First-principles data

r2SCAN+rVV10 predicts that InIBr2 (space group C2/m) has an in-plane me* of 1.4 m_e, a conduction-band density-of-states effective mass of 2.5 m_e, an effective conduction band density of states (300 K) of 9.7e+19 per cm³, an energy of the next conduction band above the lowest one of 0.50 eV, an effective hole mass of 1.2 m_e and an in-plane effective mass of holes of 1.6 m_e.
DFT-r2SCAN gives orthorhombic Ce3Rh4Si4 (space group Immm) a Ce 5d PDOS at EF (states/eV/Ce atom) of 0.51, a Ce 4f PDOS at EF (states/eV/Ce atom) of 2.20, a Rh 4d PDOS at EF (states/eV/Rh atom) of 0.31 and a Si 3p PDOS at EF (states/eV/Si atom) of 0.33.
r2SCAN+rVV10 predicts that monoclinic C8H18N3S3V (space group P21) has a conduction-band density-of-states effective mass of 10 m_e, an effective conduction band density of states (300 K) of 8.4e+20 per cm³, an energy of the next conduction band above the lowest one of 0.00 eV, an effective hole mass of 4.8 m_e, a hole DOS mass mdh of 5.6 m_e and a valence band effective density of states Nv at 300 K of 3.3e+20 per cm³.
r2SCAN+rVV10 gives monoclinic Cl5P (space group C2/m) a shear modulus of 4.9 GPa, a modulus of elasticity of 13.3 GPa, a Poisson's ratio ν of 0.36, a D_calc of 2.33 g/cm³, a bulk modulus of 14.8 GPa and an elastic anisotropy index Aᵁ of 5.9. As measured, Cl5P (tetragonal, P4/n) has a density of 2.1 g/cm³.
DFT-r2SCAN predicts that TiVMnCo (space group P4mm) has a Ti 3d PDOS at EF (states/eV/Ti atom) of 0.59, a V 3d PDOS at EF (states/eV/V atom) of 1.25, a Mn 3d PDOS at EF (states/eV/Mn atom) of 0.38 and a Co 3d PDOS at EF (states/eV/Co atom) of 0.43.
r2SCAN+rVV10 gives LiSn2IBr4 (space group C2/m) a conduction-band density-of-states effective mass of 1.6 m_e, an effective conduction band density of states (300 K) of 5.1e+19 per cm³, an energy of the next conduction band above the lowest one of 0.07 eV, an effective hole mass of 1.4 m_e, a hole DOS mass mdh of 2.3 m_e and a valence band effective density of states Nv at 300 K of 8.9e+19 per cm³.
r2SCAN+U predicts that monoclinic F7Na2W (space group C2/c) has a formation enthalpy of -2.93 eV atom⁻¹.
DFT-r2SCAN predicts that VMnFeIr (space group F-43m) has a volume of 13.1 Å³ per atom.
r2SCAN+rVV10 gives triclinic C2H10CeCl3O3 (space group P-1) a 5d orbital population per Ce atom (occupied states) of 1.2, an occupied Ce 5d band center relative to the valence band maximum of -4.75 eV, a 4f orbital population per Ce atom (occupied states) of 1.2, an occupied Ce 4f band center relative to the valence band maximum of -0.30 eV, a 1s orbital population per H atom (occupied states) of 0.5 and an occupied H 1s band center relative to the valence band maximum of -6.74 eV.
r2SCAN+rVV10 gives monoclinic F5Re (space group C2/c) a 5d orbital population per Re atom (occupied states) of 4.0, an occupied Re 5d band center relative to the valence band maximum of -4.80 eV, a 2p orbital population per F atom (occupied states) of 5.4 and an occupied F 2p band center relative to the valence band maximum of -5.05 eV.
DFT-HSE06 gives triclinic F6PuTi (space group P-1) a maximum magnitude of the atomic-sphere moment μ(Pu) of 4.39 μB and a maximum magnitude of the atomic-sphere moment μ(Ti) of 0.72 μB.
r2SCAN+U gives orthorhombic F6K2NiSr (space group Pmmn) a calculated minimum direct energy gap of 5.39 eV.
r2SCAN+rVV10 predicts that Cs4VTe4 (space group P42/nmc) has an electric field gradient Vzz at Cs of 3.60 ×10²¹ V/m², an EFG asymmetry parameter η at the Cs site of 0.05, an absolute value of eQV_zz/h at the cesium nucleus of 0.298 MHz, a Cs NQR frequency ν_NQR (highest line) of 0.064 MHz, an electric field gradient Vzz at V of -5.54 ×10²¹ V/m² and an EFG asymmetry parameter η at the V site of 0.00.
r2SCAN+rVV10 predicts that trigonal CdCl6KY (space group P-31c) has an electric field gradient Vzz at Cd of 0.107 ×10²¹ V/m², an EFG asymmetry parameter η at the Cd site of 0.00, an electric field gradient Vzz at Cl of -5.38 ×10²¹ V/m², an EFG asymmetry parameter η at the Cl site of 0.73, an absolute value of eQV_zz/h at the chlorine nucleus of 10.6 MHz and a Cl NQR frequency ν_NQR (highest line) of 5.77 MHz.
DFT-r2SCAN gives orthorhombic C3Ca2 (space group Fdd2) a me*[100] of 0.31 m_e, an electron effective mass along the b axis of 1.8 m_e and an effective mass of electrons along the crystallographic c axis of 1.8 m_e.
r2SCAN+U gives triclinic Cr2O6VZn (space group P1) a bulk-to-shear modulus ratio of 2.23, a speed of sound (longitudinal) of 7.96 km/s, a transverse wave speed cT of 4.21 km/s, an average sound speed v_avg of 4.71 km/s, a Debye characteristic temperature of 653 K and a minimum phonon thermal conductivity of 2.0 W/(m·K).